Within r2SCAN+rVV10, C<sub>21</sub>H<sub>14</sub>ClNO (space group P-1, #2) is found to have an average partial charge on carbon by Bader partitioning of 0.09 e, an average partial charge on hydrogen by Bader partitioning of 0.07 e, an average partial charge on oxygen by Bader partitioning of -1.24 e, an average partial charge on nitrogen by Bader partitioning of -1.31 e and an average partial charge on chlorine by Bader partitioning of -0.27 e.

Ta3MnFe2 (space group Cmmm) was studied in DFT-r2SCAN, where its volume equals 14.2 A^3/atom.

Pd<sub>2</sub>RhSe<sub>2</sub> (space group Ibam, #72) was studied in DFT-r2SCAN, where its Pd 4d contribution to N(E<sub>F</sub>) in states per eV per Pd atom equals 0.35, its Rh 4d contribution to N(E<sub>F</sub>) in states per eV per Rh atom equals 0.50 and its Se 4p contribution to N(E<sub>F</sub>) in states per eV per Se atom equals 0.31.

Cu<sub>3</sub>S<sub>3</sub>Y (space group P-31m, #162) was studied in DFT-r2SCAN, where its V<sub>zz</sub> at the Y nucleus equals 0.20 ×10²¹ V/m², its asymmetry parameter of the electric field gradient at Y equals 0.00, its V<sub>zz</sub> at the Cu nucleus equals 1.42 ×10²¹ V/m², its asymmetry parameter of the electric field gradient at Cu equals 0.67, its magnitude of e²qQ/h at the Cu site equals 7.54 MHz and its maximum copper nuclear quadrupole resonance (NQR) frequency equals 4.04 MHz.

Within r2SCAN+rVV10, Rb3Ce2PuTe6 (space group C2/m) is found to have an on-site magnetic moment m_Ce of -1.04 μB and an on-site magnetic moment m_Pu of 4.98 μB.

C<sub>7</sub>H<sub>10</sub>NO<sub>6</sub>P (space group P-1, #2) was studied in r2SCAN+rVV10, where its 2p-projected electron count per O site in the occupied bands equals 4.9, its centroid of the occupied O 2p PDOS (E<sub>VBM</sub> = 0) equals -3.15 eV, its 2p-projected electron count per N site in the occupied bands equals 3.9 and its centroid of the occupied N 2p PDOS (E<sub>VBM</sub> = 0) equals -6.90 eV.

Within DFT-r2SCAN, S<sub>3</sub>SiY (space group P2<sub>1</sub>/c, #14) is found to have a shear modulus G of 25.7 GPa, a Young's modulus (Y) of 66.6 GPa, a lateral contraction ratio ν of 0.29, a ρ of 3.31 g/cm³, a B of 51.7 GPa and an elastic anisotropy index Aᵁ of 1.0.

Zr10Si7 (space group P-31m) was studied in DFT-r2SCAN, where its shear modulus G equals 83.5 GPa, its Young's modulus (Y) equals 207 GPa, its lateral contraction ratio ν equals 0.24, its ρ equals 5.72 g/cm³, its B equals 134 GPa and its elastic anisotropy index Aᵁ equals 0.19.